Relaxed structures from a DFT study of these cases:
- an As dangling bond (backed by two Ga) with added OH near the interface of Al2O3 on As-terminated GaAs(001)
- an As dangling bond (backed by two Ga) near the interface of Al2O3 on As-terminated GaAs(001)

They can include metastable forms and reference structures, such as a clean host or a free molecule. Learned potentials proposed many of the starting structures, and made any amorphous part.

A periodic cell (Al56As56Ga48H4O79), relaxed in r2SCAN:
243
Lattice="11.3358 0 0 0 11.3358 0 -0.0883 -0.3394 31.3893" pbc="T T T"
As 9.631 3.465 0.048
As 3.636 3.534 0.271
As 1.128 6.537 0.275
As 7.532 7.296 0.321
As 0.874 0.403 0.378
H 0.06 5.48 0.507
As 10.325 10.025 0.555
As 4.854 10.153 0.735
As 6.561 0.59 0.92
Ga 8.573 5.273 1.401
Ga 11.164 2.518 1.627
Ga 2.704 5.274 1.697
Ga 5.375 2.678 1.757
Ga 0.034 8.067 1.816
Ga 5.89 8.176 1.878
Ga 2.753 11.018 1.888
Ga 8.572 10.941 2.078
As 7.068 3.969 3.011
As 4.23 6.741 3.055
As 9.834 6.678 3.125
As 1.314 3.852 3.157
As 4.12 1.166 3.288
As 9.933 1.162 3.295
As 1.433 9.487 3.256
As 7.139 9.537 3.449
Ga 5.642 5.328 4.5
Ga 8.406 2.569 4.579
Ga 11.265 5.294 4.56
Ga 2.859 8.072 4.62
Ga -0.007 10.973 4.637
Ga 2.705 2.544 4.686
Ga 8.539 8.043 4.718
Ga 5.601 11.034 4.662
As 7.048 1.113 6.028
As 9.847 3.925 6.031
As 4.216 3.952 6.003
As 1.385 6.683 6.003
As 7.016 6.684 6.048
As 4.206 9.561 6.037
As 1.362 1.058 6.083
As 9.924 9.55 6.059
Ga 5.614 2.517 7.423
Ga 0.005 8.126 7.437
Ga 5.628 8.152 7.448
Ga 8.467 10.989 7.439
Ga 11.256 2.484 7.452
Ga 2.796 5.32 7.463
Ga 8.441 5.302 7.472
Ga 2.796 10.976 7.473
As 4.225 1.085 8.849
As 9.883 6.738 8.842
As 9.865 1.068 8.886
As 1.362 3.89 8.865
As 7.025 3.888 8.875
As 4.202 6.755 8.88
As 1.384 9.541 8.871
As 7.042 9.572 8.863
Ga 2.804 2.484 10.275
Ga 8.437 2.483 10.3
Ga 5.623 5.324 10.27
Ga 11.271 5.317 10.272
Ga 8.463 8.136 10.266
Ga 2.783 8.155 10.317
Ga 5.633 11.012 10.281
Ga 11.296 10.954 10.271
As 1.409 1.023 11.659
As 7.048 1.069 11.732
As 4.208 3.936 11.692
As 9.815 3.951 11.704
As 1.36 6.703 11.708
As 7.066 6.697 11.696
As 4.196 9.61 11.698
As 9.855 9.55 11.689
Ga 11.291 2.478 12.949
Ga 5.626 8.144 13.013
Ga 5.653 2.558 13.102
Ga 11.234 8.094 13.087
Ga 8.47 10.963 13.143
Ga 2.778 5.307 13.157
Ga 2.82 11.019 13.192
Ga 8.407 5.313 13.256
As 9.931 1.126 14.415
As 1.353 3.766 14.429
As 4.272 1.204 14.548
As 4.249 6.808 14.503
As 1.302 9.508 14.478
As 6.984 9.499 14.493
As 6.98 3.871 14.709
As 9.873 6.75 14.653
Ga 0.053 11.111 15.839
Ga 11.212 5.056 15.875
Ga 2.8 8.216 15.918
Ga 5.716 11.067 15.88
Ga 8.559 2.405 16.011
Ga 8.378 8.182 16.036
Ga 2.773 2.509 16.057
Ga 5.41 5.294 16.063
As 1.855 6.134 16.976
As 3.704 10.204 17.148
As 9.442 10.18 17.124
As 7.575 0.525 17.384
As 1.796 0.603 17.381
As 10.125 3.579 17.45
As 3.586 4.387 17.495
As 7.031 6.654 17.517
H 5.335 1.564 18.051
O 4.483 1.798 18.433
H 1.326 6.399 18.369
Al 8.73 5.195 18.584
Al 10.009 9.915 19.46
Al 4.303 10.3 19.51
O 9.771 6.119 19.669
Al 6.4 7.408 19.738
O 10.891 8.389 19.872
O 5.075 8.728 19.992
O 8.248 4.319 20.143
O 5.455 0.187 20.193
Al 4.47 1.856 20.216
O 2.232 7.51 20.211
O 8.412 10.15 20.18
O 2.602 10.35 20.157
O 2.672 2.027 20.3
Al 1.484 0.618 20.434
O 5.541 3.34 20.431
Al 1.21 9.112 20.359
O 0.071 10.688 20.394
Al 7.256 0.098 20.49
O 5.141 6.275 20.458
O 8.229 1.598 20.605
O 0.226 1.985 20.628
O 0.368 4.649 20.621
Al 3.943 7.563 20.688
Al 7.257 3.099 20.848
O 2.857 4.715 20.82
Al 1.565 5.926 20.785
O 7.772 7.748 20.788
Al 9.909 4.763 20.93
Al 9.621 7.434 20.881
Al 1.537 3.282 20.953
Al 4.609 4.712 21.14
Al 9.971 1.676 21.32
Al 7.907 9.193 21.927
O 9.697 3.286 22.099
O 9.655 8.888 22.14
O 1.076 9.067 22.134
O 4.446 1.73 22.196
O 9.753 6.076 22.156
O 7.269 10.872 22.238
O 1.775 0.611 22.289
O 3.77 7.739 22.424
Al 10.962 10.136 22.396
O 10.144 0.4 22.512
O 1.333 6.39 22.503
O 7.026 2.944 22.623
Al 3.473 0.446 22.925
O 1.491 3.458 22.892
O 4.854 4.561 22.858
Al 2.082 7.936 23.003
O 4.16 10.261 22.962
O 6.689 8.481 23.171
Al 4.948 8.82 23.262
Al 5.412 2.639 23.372
Al 8.574 3.073 23.452
Al 1.391 1.805 23.569
Al 1.329 5.074 23.692
Al 7.536 0.232 23.839
Al 9.554 5.952 23.882
O 11.231 10.33 24.189
O 8.667 1.56 24.272
O 6.012 0.943 24.365
O 8.519 4.533 24.385
Al 10.082 0.412 24.543
O 2.818 1.158 24.455
O 8.774 7.401 24.461
O 0.009 1.794 24.609
Al 4.611 5.062 24.589
O 11.116 5.384 24.634
O 2.77 5.617 24.588
O 8.693 10.415 24.611
O 2.07 8.485 24.665
Al 6.736 7.663 24.833
O 4.949 3.318 24.923
O 4.932 8.241 24.934
O 6.297 5.935 25.04
Al 9.133 8.88 25.368
Al 0.797 9.519 25.401
Al 7.521 4.904 25.849
Al 3.497 9.009 25.801
Al 5.619 0.373 25.992
O 4.269 10.593 25.962
Al 2.882 0.555 26.143
O 7.577 8.508 26.278
O 10.75 8.746 26.3
Al 0.014 1.993 26.387
Al 2.739 6.036 26.375
O 1.927 10.365 26.381
O 10.336 0.522 26.504
O 4.155 5.036 26.487
Al 10.837 5.123 26.454
O 9.018 5.634 26.627
Al 4.743 3.381 26.7
O 4.476 1.521 26.834
O 1.741 1.878 26.805
O 7.005 0.065 26.917
O 10.642 3.475 26.953
O 6.568 3.83 26.951
O 1.138 5.626 26.964
O 3.174 7.687 26.963
Al 7.721 8.391 28.004
Al 11.132 8.685 28.114
Al 10.354 0.326 28.271
O 3.759 3.148 28.42
Al 8.857 5.651 28.407
O 7.438 6.727 28.507
Al 6.958 0.139 28.634
Al 1.769 2.373 28.552
O 9.42 8.602 28.622
Al 4.458 1.392 28.737
O 11.232 1.78 28.72
Al 6.825 3.568 28.724
O 10.565 5.504 28.719
O 1.055 7.623 28.691
O 0.209 10.344 28.665
Al 2.974 7.711 28.758
O 8.495 4.012 28.874
Al 1.059 5.742 28.904
O 5.158 -0.243 28.986
O 6.248 1.928 28.986
O 8.822 0.023 29.103
O 2.679 0.892 29.073
Al 10.574 3.54 29.077
O 1.095 3.899 29.145
O 2.924 5.902 29.072
O 7.126 9.539 29.228
O 4.859 7.791 29.286
O 5.67 4.853 29.388
O 2.957 9.432 29.373
Al 3.912 4.488 29.625
Al 1.766 10.75 29.552
Al 6.112 6.56 29.744
Al 4.772 9.548 29.733
Al 8.819 9.742 29.95
H 6.851 0.419 30.853

A periodic cell (Al56As56Ga48H4O79, charge -1, net moment 1 μB), relaxed in r2SCAN:
243
Lattice="11.3358 0 0 0 11.3358 0 -0.0883 -0.3394 31.3893" pbc="T T T"
As 9.656 3.435 0.043
As 3.66 3.54 0.269
As 1.109 6.529 0.263
As 7.51 7.221 0.319
As 1.102 0.512 0.407
H 0.052 5.467 0.515
As 10.269 10.049 0.5
As 4.908 10.144 0.718
As 6.593 0.594 0.909
Ga 8.572 5.231 1.391
Ga 11.25 2.472 1.564
Ga 5.405 2.67 1.747
Ga 2.711 5.282 1.683
Ga 11.306 8.126 1.731
Ga 5.909 8.162 1.866
Ga 2.855 11.063 1.876
Ga 8.587 10.904 2.035
As 7.09 3.949 3.021
As 1.332 3.846 3.142
As 4.237 6.742 3.051
As 9.853 6.673 3.097
As 9.956 1.147 3.249
As 1.458 9.498 3.185
As 4.191 1.171 3.317
As 7.151 9.528 3.442
Ga 5.656 5.325 4.485
Ga 11.282 5.296 4.533
Ga 8.449 2.541 4.559
Ga 2.849 8.086 4.586
Ga 0.022 10.967 4.582
Ga 2.729 2.542 4.669
Ga 8.562 8.035 4.692
Ga 5.642 11.023 4.674
As 7.088 1.104 6.034
As 4.236 3.95 6
As 9.869 3.921 6.017
As 1.4 6.683 5.99
As 7.035 6.682 6.037
As 9.952 9.548 6.035
As 4.213 9.555 6.027
As 1.377 1.051 6.061
Ga 5.638 2.51 7.409
Ga 11.277 2.479 7.431
Ga 2.813 5.322 7.447
Ga 0.02 8.124 7.417
Ga 5.641 8.149 7.431
Ga 8.502 10.979 7.429
Ga 8.459 5.296 7.454
Ga 2.809 10.974 7.455
As 4.241 1.082 8.84
As 9.898 6.736 8.833
As 9.89 1.065 8.883
As 1.379 3.888 8.856
As 7.043 3.886 8.87
As 4.218 6.754 8.875
As 1.397 9.54 8.863
As 7.06 9.567 8.854
Ga 2.821 2.483 10.264
Ga 8.455 2.48 10.289
Ga 5.638 5.321 10.262
Ga 11.285 5.314 10.259
Ga 8.477 8.132 10.255
Ga 2.797 8.155 10.306
Ga -0.021 10.951 10.265
Ga 5.65 11.008 10.267
As 1.426 1.023 11.657
As 7.061 1.067 11.727
As 4.221 3.935 11.689
As 9.83 3.95 11.7
As 1.372 6.702 11.703
As 7.08 6.696 11.694
As 9.867 9.548 11.685
As 4.211 9.609 11.694
Ga -0.032 2.476 12.944
Ga 5.638 8.143 13.008
Ga 5.665 2.556 13.097
Ga 11.245 8.092 13.082
Ga 8.481 10.961 13.138
Ga 2.788 5.307 13.15
Ga 2.834 11.018 13.186
Ga 8.42 5.312 13.25
As 9.941 1.125 14.414
As 1.36 3.768 14.429
As 4.282 1.204 14.547
As 4.259 6.809 14.502
As 1.311 9.508 14.477
As 6.992 9.5 14.494
As 6.99 3.872 14.708
As 9.881 6.751 14.655
Ga 0.062 11.11 15.839
Ga 11.219 5.057 15.877
Ga 2.81 8.218 15.916
Ga 5.723 11.068 15.88
Ga 8.566 2.406 16.007
Ga 8.385 8.184 16.04
Ga 2.78 2.51 16.052
Ga 5.418 5.294 16.062
As 1.866 6.134 16.977
As 9.445 10.184 17.13
As 3.711 10.206 17.155
As 7.58 0.532 17.384
As 1.802 0.606 17.381
As 10.125 3.584 17.454
As 3.594 4.386 17.495
As 7.031 6.656 17.526
H 5.33 1.552 18.075
O 4.478 1.796 18.45
H 1.342 6.399 18.371
Al 8.726 5.194 18.594
Al 9.998 9.917 19.471
Al 4.292 10.304 19.522
O 9.763 6.118 19.683
Al 6.386 7.409 19.745
O 10.877 8.39 19.881
O 5.061 8.729 20.001
O 5.448 0.188 20.206
Al 4.458 1.858 20.233
O 8.242 4.316 20.151
O 2.216 7.508 20.222
O 8.397 10.151 20.185
O 2.591 10.351 20.167
O 2.658 2.027 20.312
O 5.531 3.344 20.44
Al 1.195 9.114 20.371
O 0.063 10.69 20.396
Al 7.246 0.098 20.508
Al 1.471 0.618 20.454
O 5.124 6.279 20.463
O 8.217 1.598 20.616
O 0.212 1.985 20.64
O 0.357 4.647 20.636
Al 3.927 7.568 20.699
O 2.845 4.713 20.833
Al 1.553 5.924 20.805
O 7.759 7.747 20.796
Al 7.247 3.101 20.86
Al 9.898 4.762 20.947
Al 9.609 7.433 20.894
Al 1.524 3.28 20.976
Al 4.598 4.714 21.15
Al 9.96 1.674 21.336
Al 7.891 9.19 21.941
O 9.685 3.284 22.112
O 9.641 8.888 22.145
O 1.059 9.066 22.145
O 4.43 1.738 22.203
O 9.742 6.076 22.17
O 1.758 0.617 22.306
O 7.261 10.871 22.25
O 3.75 7.745 22.434
Al 10.945 10.132 22.419
O 10.132 0.395 22.52
O 1.318 6.388 22.519
O 7.016 2.946 22.633
Al 3.459 0.454 22.939
O 1.473 3.458 22.914
O 4.846 4.574 22.864
O 4.154 10.272 22.945
Al 2.063 7.935 23.022
O 6.667 8.482 23.173
Al 4.927 8.828 23.271
Al 5.403 2.637 23.384
Al 8.564 3.074 23.468
Al 1.371 1.804 23.6
Al 1.314 5.077 23.72
Al 7.524 0.231 23.854
Al 9.547 5.956 23.901
O 11.212 10.321 24.208
O 8.654 1.557 24.282
O 5.996 0.952 24.359
O 8.506 4.539 24.388
O 2.808 1.159 24.468
O 8.767 7.412 24.461
Al 10.066 0.405 24.579
O -0.012 1.782 24.637
Al 4.599 5.071 24.596
O 2.76 5.627 24.601
O 8.677 10.41 24.619
O 11.104 5.394 24.655
O 2.051 8.492 24.678
Al 6.716 7.671 24.837
O 4.927 3.325 24.924
O 4.912 8.252 24.94
O 6.286 5.943 25.036
Al 9.121 8.879 25.389
Al 0.776 9.518 25.429
Al 3.475 9.023 25.818
Al 7.511 4.915 25.853
Al 5.601 0.386 25.99
O 4.256 10.604 25.962
Al 2.867 0.568 26.166
O 7.552 8.508 26.273
O 10.733 8.749 26.326
Al -0.018 1.983 26.43
Al 2.736 6.042 26.399
O 1.919 10.371 26.386
O 10.312 0.498 26.522
O 4.159 5.051 26.487
Al 10.825 5.136 26.493
O 8.999 5.651 26.626
Al 4.734 3.392 26.705
O 4.469 1.536 26.826
O 1.725 1.903 26.79
O 6.996 0.077 26.897
O 10.607 3.48 26.949
O 6.565 3.828 26.938
O 1.137 5.625 26.973
O 3.162 7.698 26.974
Al 7.688 8.377 27.998
Al 11.105 8.69 28.16
Al 10.328 0.296 28.302
O 3.743 3.16 28.412
Al 8.841 5.662 28.41
Al 1.768 2.381 28.542
O 7.408 6.715 28.498
Al 6.946 0.148 28.617
O 9.376 8.6 28.62
Al 4.452 1.403 28.731
O 11.21 1.774 28.683
Al 6.823 3.572 28.714
O 10.556 5.515 28.683
O 1.044 7.628 28.705
O 0.212 10.345 28.697
Al 2.969 7.72 28.774
O 8.49 4.019 28.87
Al 1.05 5.746 28.929
O 5.153 -0.225 28.974
O 2.685 0.889 28.998
O 6.244 1.936 28.967
O 8.776 -0.016 29.101
Al 10.553 3.533 29.076
O 1.073 3.894 29.138
O 2.916 5.901 29.063
O 7.041 9.511 29.202
O 4.846 7.772 29.286
O 5.659 4.84 29.356
O 2.978 9.44 29.374
Al 3.908 4.491 29.627
Al 1.793 10.768 29.576
Al 4.822 9.541 29.711
Al 6.09 6.539 29.751
Al 8.724 9.697 29.997
H 6.887 0.44 30.846

A periodic cell (Al56As56Ga48H4O79), relaxed in HSE06:
243
Lattice="11.3358 0 0 0 11.3358 0 -0.0883 -0.3394 31.3893" pbc="T T T"
As 9.629 3.466 0.021
As 3.627 3.527 0.26
As 1.111 6.513 0.256
As 7.548 7.324 0.307
As 0.867 0.4 0.374
H 0.048 5.458 0.513
As 10.335 10.037 0.548
As 4.859 10.159 0.735
As 6.557 0.585 0.914
Ga 8.582 5.285 1.375
Ga 11.168 2.534 1.608
Ga 5.379 2.686 1.742
Ga 2.709 5.279 1.682
Ga 0.037 8.068 1.792
Ga 5.897 8.176 1.869
Ga 2.754 11.022 1.88
Ga 8.575 10.946 2.069
As 7.076 3.978 2.99
As 4.234 6.745 3.042
As 1.32 3.857 3.144
As 9.836 6.683 3.108
As 1.433 9.487 3.24
As 4.125 1.171 3.273
As 9.941 1.171 3.279
As 7.141 9.543 3.439
Ga 5.648 5.33 4.487
Ga 11.269 5.3 4.548
Ga 8.41 2.576 4.564
Ga 2.864 8.076 4.61
Ga -0.004 10.978 4.622
Ga 2.709 2.547 4.676
Ga 8.544 8.047 4.708
Ga 5.603 11.041 4.65
As 7.053 1.119 6.016
As 9.851 3.93 6.02
As 4.222 3.957 5.993
As 1.389 6.687 5.994
As 7.021 6.687 6.039
As 4.21 9.566 6.028
As 9.928 9.556 6.049
As 1.366 1.061 6.073
Ga 5.62 2.522 7.416
Ga 11.26 2.489 7.444
Ga 0.011 8.132 7.43
Ga 5.633 8.157 7.441
Ga 8.472 10.996 7.431
Ga 2.802 5.325 7.456
Ga 8.447 5.307 7.466
Ga 2.801 10.98 7.467
As 4.231 1.09 8.844
As 9.89 6.744 8.838
As 9.87 1.073 8.882
As 1.367 3.894 8.86
As 7.031 3.892 8.872
As 4.207 6.761 8.876
As 1.389 9.546 8.868
As 7.047 9.577 8.858
Ga 2.81 2.49 10.274
Ga 8.444 2.488 10.3
Ga 5.629 5.329 10.268
Ga 11.278 5.322 10.271
Ga 8.47 8.143 10.263
Ga 2.788 8.16 10.317
Ga 5.639 11.018 10.279
Ga 11.301 10.96 10.27
As 1.416 1.028 11.661
As 7.055 1.072 11.735
As 4.213 3.942 11.693
As 9.821 3.957 11.706
As 1.367 6.708 11.711
As 7.076 6.702 11.695
As 4.201 9.617 11.699
As 9.86 9.557 11.691
Ga 11.297 2.483 12.954
Ga 5.636 8.152 13.01
Ga 5.659 2.563 13.103
Ga 11.239 8.1 13.09
Ga 2.786 5.313 13.162
Ga 2.825 11.025 13.197
Ga 8.477 10.968 13.151
Ga 8.414 5.319 13.26
As 9.937 1.131 14.426
As 1.359 3.772 14.437
As 4.261 6.816 14.503
As 1.307 9.515 14.484
As 6.991 9.504 14.5
As 4.276 1.21 14.552
As 6.987 3.875 14.713
As 9.876 6.758 14.661
Ga 11.214 5.064 15.882
Ga 2.81 8.222 15.916
Ga 0.06 11.115 15.85
Ga 5.721 11.073 15.882
Ga 8.566 2.416 16.02
Ga 8.381 8.187 16.049
Ga 2.78 2.515 16.062
Ga 5.42 5.301 16.063
As 1.875 6.135 16.966
As 3.698 10.223 17.147
As 9.434 10.194 17.133
As 7.582 0.528 17.388
As 1.812 0.604 17.39
As 10.137 3.582 17.462
As 3.593 4.401 17.489
As 7.037 6.65 17.528
H 5.329 1.532 18.086
H 1.371 6.427 18.36
O 4.484 1.798 18.453
Al 8.735 5.19 18.594
Al 9.997 9.912 19.474
Al 4.288 10.296 19.513
O 9.765 6.116 19.687
Al 6.386 7.403 19.746
O 10.877 8.389 19.878
O 5.053 8.716 19.984
O 8.25 4.31 20.147
O 5.447 0.176 20.2
Al 4.463 1.851 20.23
O 2.216 7.497 20.228
O 8.398 10.146 20.185
O 2.587 10.338 20.159
O 2.664 2.019 20.315
Al 1.477 0.61 20.448
O 5.54 3.335 20.445
Al 1.194 9.105 20.371
O 0.061 10.682 20.407
Al 7.248 0.094 20.496
O 5.127 6.272 20.469
O 8.224 1.591 20.612
O 0.22 1.976 20.64
O 0.365 4.643 20.637
Al 3.929 7.558 20.694
O 2.852 4.704 20.836
Al 1.562 5.913 20.812
O 7.757 7.747 20.795
Al 7.258 3.094 20.855
Al 9.903 4.761 20.942
Al 9.607 7.431 20.893
Al 1.529 3.273 20.971
Al 4.603 4.704 21.149
Al 9.966 1.671 21.33
Al 7.896 9.191 21.931
O 9.687 3.281 22.102
O 9.643 8.886 22.14
O 1.06 9.057 22.142
O 4.442 1.726 22.203
O 9.745 6.072 22.169
O 7.265 10.868 22.242
O 1.774 0.607 22.299
O 3.764 7.744 22.428
Al 10.949 10.13 22.398
O 10.141 0.395 22.519
O 1.33 6.383 22.523
O 7.023 2.938 22.626
Al 3.471 0.445 22.933
O 1.48 3.453 22.906
O 4.85 4.549 22.866
Al 2.077 7.934 23.006
O 4.148 10.259 22.971
O 6.679 8.483 23.177
Al 4.94 8.822 23.27
Al 5.408 2.643 23.37
Al 8.567 3.069 23.455
Al 1.386 1.798 23.576
Al 1.321 5.068 23.709
Al 7.536 0.231 23.84
Al 9.548 5.944 23.895
O 11.219 10.32 24.191
O 8.667 1.557 24.271
O 6.014 0.937 24.365
O 8.506 4.528 24.384
Al 10.079 0.407 24.546
O 2.814 1.159 24.458
O 8.772 7.399 24.465
O 0.008 1.782 24.618
Al 4.607 5.052 24.595
O 11.108 5.375 24.649
O 2.768 5.606 24.594
O 8.69 10.415 24.615
O 2.064 8.481 24.666
Al 6.731 7.665 24.836
O 4.958 3.314 24.927
O 4.93 8.248 24.94
O 6.29 5.938 25.04
Al 9.132 8.879 25.365
Al 0.792 9.515 25.398
Al 7.509 4.903 25.844
Al 3.488 9.014 25.799
Al 5.613 0.374 25.99
O 4.263 10.596 25.964
Al 2.881 0.55 26.141
O 7.581 8.506 26.277
O 10.748 8.746 26.3
Al 0.014 1.982 26.395
Al 2.742 6.033 26.376
O 1.93 10.355 26.37
O 10.335 0.518 26.509
O 4.153 5.03 26.482
Al 10.833 5.116 26.477
O 9.008 5.617 26.62
Al 4.745 3.378 26.701
O 4.472 1.52 26.831
O 1.74 1.865 26.808
O 6.994 0.065 26.915
O 10.646 3.464 26.966
O 6.561 3.834 26.953
O 1.143 5.62 26.96
O 3.173 7.686 26.959
Al 7.728 8.392 28.001
Al 11.132 8.685 28.112
Al 10.354 0.321 28.273
O 3.768 3.147 28.414
Al 8.848 5.64 28.396
O 7.442 6.73 28.502
Al 6.955 0.134 28.628
Al 1.769 2.364 28.551
O 9.424 8.603 28.621
Al 4.461 1.392 28.73
O 11.24 1.771 28.719
Al 6.813 3.571 28.724
O 10.565 5.497 28.676
O 1.053 7.62 28.685
O 0.211 10.34 28.664
Al 2.972 7.711 28.752
O 8.478 4.017 28.88
Al 1.062 5.739 28.892
O 5.159 -0.243 28.989
O 6.245 1.927 28.981
O 8.82 0.021 29.099
O 2.684 0.892 29.075
Al 10.587 3.534 29.058
O 1.099 3.895 29.134
O 2.924 5.904 29.067
O 7.132 9.541 29.218
O 4.854 7.795 29.287
O 5.667 4.86 29.394
O 2.952 9.43 29.373
Al 3.91 4.488 29.618
Al 1.766 10.752 29.55
Al 6.114 6.569 29.739
Al 4.764 9.549 29.733
Al 8.818 9.742 29.945
H 6.844 0.418 30.848
